Simulation summary

Within vdW-DF-C09, a neutral germanium vacancy in Sr2ZnGeN (space group P-1) (30-atom cell, chemical potentials of the pure elements) (remark: doubtful: it includes the strain energy of another functional's geometry) is found to have a defect formation energy of 1.04 eV.

Within LAK, a neutral hafnium vacancy in Hf2RuAl3 (space group R-3m) (24-atom cell, chemical potentials of the pure elements) (remark: doubtful: it includes the strain energy of another functional's geometry) is found to have a defect formation energy of 3.04 eV.

A neutral nitrogen vacancy (site 1 of 2) in TaWN (space group P31m) (27-atom cell, chemical potentials of the pure elements) was studied in PBEsol, where its defect formation energy equals 1.77 eV.

Within optPBE-vdW, a neutral copper vacancy in Ba2CuF6 (space group Cmce) (36-atom cell, chemical potentials of the pure elements) (remark: doubtful: it includes the strain energy of another functional's geometry) is found to have a defect formation energy of 3.39 eV.

Within HSE06, a neutral silicon vacancy (site 1 of 3) in La2Rh3GaSi4 (space group P-4m2) (30-atom cell, chemical potentials of the pure elements) (remark: doubtful: it includes the strain energy of another functional's geometry) is found to have a defect formation energy of 2.14 eV.

Within PBEsol, a neutral magnesium vacancy (next to 2 Mg and 6 Pd) in Mg4Pd3 (space group R-3) (supercell size: 28 atoms, chemical potential limit: Pd-rich) is found to have a defect formation energy of -0.86 eV.

A neutral B vacancy in Mg3BN3 (space group P4/mmm) (56-atom cell, from the pure elements) was studied in r2SCAN, where its defect formation energy equals 5.32 eV.

A neutral Se vacancy (next to 1 Sn and 2 Ta) in TaSn2S4Se2 (space group P1) (36-atom cell, from the pure elements) was studied in HSE06+D3(BJ) (remark: doubtful: it includes the strain energy of another functional's geometry), where its defect formation energy equals 1.91 eV.

Within HSE06, a neutral H interstitial in SrZnB2O5 (space group C2) (27-atom cell, from the pure elements) (remark: doubtful: it includes the strain energy of another functional's geometry) is found to have a defect formation energy of 3.14 eV.

Within r2SCAN+rVV10, a neutral Co vacancy (next to 8 Co and 4 Ir) in TaIrCo6 (space group P4/mmm) (32-atom cell, from the pure elements) (remark: doubtful: it includes the strain energy of another functional's geometry) is found to have a defect formation energy of 1.87 eV.

Within SOGGA, a neutral titanium vacancy in Ti2FeAl3 (space group P63/mmc) (36-atom cell, chemical potentials of the pure elements) (remark: doubtful: it includes the strain energy of another functional's geometry) is found to have a defect formation energy of 2.82 eV.

Within TM, the neutral yttrium self-interstitial in La6YS8 (space group I4/mmm) (30-atom cell, chemical potentials of the pure elements) (remark: doubtful: it includes the strain energy of another functional's geometry) is found to have a defect formation energy of -1.45 eV.

A neutral tantalum vacancy (next to 5 Ta and 3 W) in Ta3W2Mo (space group Pm) (36-atom cell, chemical potentials of the pure elements) was studied in MS0 (remark: doubtful: it includes the strain energy of another functional's geometry), where its defect formation energy equals 3.98 eV.

A neutral vanadium vacancy (next to 6 Ga and 6 V) in V5Ga3 (space group I-4m2) (supercell size: 32 atoms, chemical potential limit: V-rich) was studied in r2SCAN+D3(BJ), where its defect formation energy equals 1.99 eV.

Within mBEEF, the neutral hafnium self-interstitial in Ca2HfPt4Ga3 (space group P-4m2) (30-atom cell, chemical potentials of the pure elements) (remark: doubtful: it includes the strain energy of another functional's geometry) is found to have a defect formation energy of 2.82 eV.

A neutral tungsten vacancy (site 1 of 3) in Ta2W3S9Se (space group R3m) (45-atom cell, chemical potentials of the pure elements) was studied in rVV10, where its defect formation energy equals 4.47 eV.